amorphous InGaZnO4 (cooled at 3 K/ps), random atom, defect-free
functional: r2SCAN ΔSCF
remark: not checked against measurements; a learned potential made the glass
core-level O 1s binding-energy shift (relative to its element's mean in the defect-free film, mean over the 3 sites where it's bonded to 1 Ga and 3 Zn): 0.14 eV
core-level O 1s binding-energy shift (relative to its element's mean in the defect-free film, mean over the 5 sites where it's bonded to 2 In and 1 Ga): -0.30 eV
core-level O 1s binding-energy shift (relative to its element's mean in the defect-free film, mean over the 4 sites where it's bonded to 2 In, 1 Ga and 1 Zn): -0.14 eV
core-level O 1s binding-energy shift (relative to its element's mean in the defect-free film, mean over the 3 sites where it's bonded to 3 In and 1 Ga): 0.10 eV
core-level O 1s binding-energy shift (relative to its element's mean in the defect-free film, mean over the 6 sites where it's bonded to 1 In and 2 Ga): 0.19 eV
core-level O 1s binding-energy shift (relative to its element's mean in the defect-free film, mean over the 6 sites where it's bonded to 1 In, 1 Ga and 1 Zn): -0.14 eV